| crystal | system | method | mean distance from Si to 3 Ge neighbours (for the defect's Si, 64-site cell, one k-point) [Å] |
|---|---|---|---|
| diamond-cubic Ge | (Si_Ge–Bi_Ge) defect complex, C3v-symmetric defect of charge +1, computed at the measured unit-cell dimensions | PBEsol | 2.389 |